First-principles data

monoclinic ordered AgGaTe<sub>1.5</sub>Se<sub>0.5</sub> (C2, No. 5), Zn substitutional on Ga (Zn<sub>Ga</sub>) by the study of a defect (r²SCAN+rVV10, against HSE06's band edges) => defect formation energy (DFE) with E<sub>F</sub> at the center of the band gap, under defect-favoring growth conditions 0.42 eV